## shorted capacitor of wurtzite Al0.67Sc0.33N (0001) on Pt(111) and under Hf-ended HfN(111), 8 cation planes thick, ordered alloy with zigzag chains of the rarer cation, fcc Pt and rock-salt HfN strained to fit the film, abrupt single-domain model, polarized away from the top interface, at the interface that the polarization points away from
r²SCAN+rVV10 results
remark: not checked against measurements
areal density of Al(film)–Hf(electrode) contacts: 21.7 per nm²
d_min(Al_film–Hf_electrode): 3.23 angstrom
mean contact distance between the film's aluminum and the electrode's hafnium atoms: 3.24 angstrom